DFT results

We ran r2SCAN on PbTc2O3F6 (space group P-3m1) and found that its density of states at the Fermi energy including spin-orbit interaction is 0.23 per eV per atom.
We ran r2SCAN+U+rVV10 shifted to the HSE06 gap on Cs2VBr5 (space group I4mm) and found that its ordinary refractive index at 589 nm is 1.82 and its refractive index along the c axis at 589 nm is 1.80.
When calcium hexafluorotitanate (space group R-3) is calculated with r2SCAN, the energy above the convex hull is 0.0 meV atom⁻¹, the atomization energy per atom is 5.42 eV atom⁻¹ and the D_calc is 2.58 g/cm3.
We ran r2SCAN+rVV10 on CuTaTe3 (space group Pnma) and found that its E_f is -0.32 eV atom⁻¹.
When TiPd5Ag2 (space group I4/mmm) is calculated with r2SCAN, the number of electrons in occupied 3d states per Ti atom is 2.6, the Ti 3d-band center vs. EF (occupied states) is -2.75 eV, the number of electrons in occupied 4d states per Pd atom is 9.3, the Pd 4d-band center vs. EF (occupied states) is -2.95 eV, the number of electrons in occupied 4d states per Ag atom is 9.8 and the Ag 4d-band center vs. EF (occupied states) is -4.60 eV.
We ran r2SCAN on Y3Nb2Al9 (space group Immm) and found that its ε′(633 nm) is 3.8 and its imaginary part of the relative permittivity at 633 nm is 21.
When lutetium bromide (space group C2/m) is calculated with r2SCAN+rVV10, the mean atoms-in-molecules (AIM) basin volume for Lu is 13.9 Å3 and the mean atoms-in-molecules (AIM) basin volume for Br is 38.5 Å3.
We ran r2SCAN + SOC on selenium monosulfide (space group Fddd) and found that its spin splitting of the valence band is 0.00 meV, its coefficient α of the SOC-induced valence-band spin splitting is 0.00 eV Å, its spin-orbit-induced spin splitting in the conduction band is 0.00 meV and its conduction band spin splitting parameter αc is 0.00 eV Å.
When BTGS (space group P321) is calculated with r2SCAN shifted to the HSE06 gap, the ordinary refractive index at 589 nm is 1.80 and the refractive index along the c axis at 589 nm is 1.83.
When FeZn2Ga (space group I4/mmm) is calculated with r2SCAN, the main component Vzz of the EFG tensor at Fe is -4.97 ×10²¹ V/m², the EFG asymmetry (Fe) is 0.00, the main component Vzz of the EFG tensor at Zn is -0.74 ×10²¹ V/m², the EFG asymmetry (Zn) is 0.00, the absolute value of eQV_zz/h at the zinc nucleus is 2.18 MHz and the highest nuclear quadrupole resonance frequency of zinc is 0.653 MHz.
We ran r2SCAN+U+rVV10 on MgFe2I8 (space group C2/m) and found that its mean atoms-in-molecules (AIM) basin volume for Mg is 6.6 Å3, its mean atoms-in-molecules (AIM) basin volume for Fe is 14.1 Å3 and its mean atoms-in-molecules (AIM) basin volume for I is 48.4 Å3.
When La2Rh4Ga3 (space group Cmce) is calculated with r2SCAN, the abs. cross section per particle volume (small sphere in water, 400–700 nm) is 14 μm²/μm³ and the abs. cross section per particle volume (small sphere in water, 700–1350 nm) is 4.9 μm²/μm³.
When KBa2Cr2F11 (space group I4/mmm) is calculated with r2SCAN+U, the absolute value of eQV_zz/h at the barium nucleus is 20.2 MHz, the highest nuclear quadrupole resonance frequency of barium is 10.1 MHz, the main component Vzz of the EFG tensor at Cr is 0.66 ×10²¹ V/m², the EFG asymmetry (Cr) is 0.00, the absolute value of eQV_zz/h at the chromium nucleus is 2.39 MHz and the highest nuclear quadrupole resonance frequency of chromium is 1.19 MHz.
We ran r2SCAN on Ag3Mn3TiS8 (space group R-3m) and found that its local magnetic moment on Ag is -0.05 μ_B, its local magnetic moment on Mn is 3.85 μ_B and its local magnetic moment on Ti is 0.21 μ_B.
We ran r2SCAN on CaLaAg2 (space group P4/mmm) and found that its number of electrons in occupied 5d states per La atom is 2.5, its La 5d-band center vs. EF (occupied states) is -1.68 eV, its number of electrons in occupied 4f states per La atom is 0.1, its La 4f-band center vs. EF (occupied states) is -1.60 eV, its number of electrons in occupied 4d states per Ag atom is 9.8 and its Ag 4d-band center vs. EF (occupied states) is -5.02 eV.
When C12H16CdN2O8 (space group C2/m) is calculated with r2SCAN+rVV10 shifted to the HSE06 gap, the long-wavelength refractive index is 1.69, the electronic contribution to the dielectric constant is 2.86, the optical constant n at 589 nm is 1.72, the optical birefringence (λ → ∞) is 0.298, the double refraction for 589 nm light is 0.331 and the reciprocal dispersive power is 30.